Calculated properties

crystal & system & theory & remark & desorption energy E$_{des}$ of the volatile product [eV] \\
\hline
amorphous SiO2 with 4.1 Si-CH3 per nm² & etch step (*O)3Si(CH3) + HF(g) + H2O(g) → (*O)2SiF(CH3) + *OH + H2O(g) (HF breaking the Si-O back bond, with H2O as the proton's relay), at the Si that starts bonded to O at 1.62, O at 1.64, O at 1.67 and C at 1.85 Å, whose 1.62 Å bond breaks, 1.45 nm² cell & RPBE//r²SCAN+rVV10 & not checked against measurements; a better way to the gas may need less; may include the release of crowding strain; one patch of a glass that a learned potential made; one site of one small amorphous model & 0.08 \\